DFT results

With DFT (PBEsol), we obtain for a two-dimensional (2D) nanosheet of TaMoS₄ (under an in-plane biaxial strain of -1.6%) a density of electronic states g(E) within roughly 0.2 eV on either side of the Fermi level of 0.493 states/eV per atom, an energy relative to the unstrained structure of 8.364 meV per atom and an average in-plane stress (tensile positive) of -2.670 N/m. Calculations on trigonal InPN₂ (P3m1, no. 156) (lattice parameters set to InBN₂ values) with DFT (PBE) yield a density of electronic states g(E) within roughly 0.2 eV on either side of the Fermi level of 0.420 states/eV per atom and a mean carrier speed at the Fermi energy of 3.284 10⁵ m/s. Calculations on Fe5CoPtNi (P4/mmm) with DFT (PBEsol) yield a density of electronic states g(E) within roughly 0.2 eV on either side of the Fermi level of 1.009 states/eV per atom, an electron spin polarization in an energy window around EF of -40.72 % and a maximum local spin moment of 2.587 μ_B. Calculations on AlCu (R-3m) (-1.2% uniaxial strain along [0001]) with PW91 yield a density of electronic states g(E) within roughly 0.2 eV on either side of the Fermi level of 0.308 states/eV per atom, a mean carrier speed at the Fermi energy of 9.896 10⁵ m/s, an energy relative to the unstrained structure of 1.366 meV per atom and a stress along the uniaxial loading direction (positive for tension) of -2.784 GPa. With DFT (PBEsol), we obtain for CaBe2Ge2-type SrPt₂As₂ ((001) in-plane biaxial strain of +1.5%) a density of electronic states g(E) within roughly 0.2 eV on either side of the Fermi level of 0.601 states/eV per atom, an energy relative to the unstrained structure of 3.256 meV per atom and an average in-plane stress (tensile positive) of 1.571 GPa. With DFT (PBEsol), we obtain for hexagonal CdGeAs₄C₂ (P-6m2, no. 187) a density of electronic states g(E) within roughly 0.2 eV on either side of the Fermi level of 0.376 states/eV per atom. With r2SCAN meta-GGA, we obtain for hexagonal Mn₂SbCd (P-6m2, no. 187) a density of electronic states g(E) within roughly 0.2 eV on either side of the Fermi level of 0.687 states/eV per atom, a mean carrier speed at the Fermi energy of 3.488 10⁵ m/s, an electron spin polarization in an energy window around EF of -52.67 % and a maximum local spin moment of 3.919 μ_B. With DFT (PBE), we obtain for hexagonal ordered W₀.₅Mo₀.₅N (P-6m2, no. 187) (sheared by +5.4% between the [11-20] and [0001] axes) a density of electronic states g(E) within roughly 0.2 eV on either side of the Fermi level of 0.455 states/eV per atom, an energy relative to the unstrained structure of 24.20 meV per atom and a shear stress component of 14.37 GPa.